Calculated properties

PBEsol Born charges predicts that the cell's unreacted Si-H bonds (8, held in place) around the step SiH3* → SiH* + H2(g) (at two bonded surface atoms (Ge-SiH3 and Ge-H)) on Si(110) covered with hydrogen except at the reacting site (1.3 nm² surface cell) (remark: not checked against measurements; the product may have lower forms; rough, from few k-points) has a total infrared stretching intensity after the reaction step, polarised perpendicular to the surface of 41 km/mol.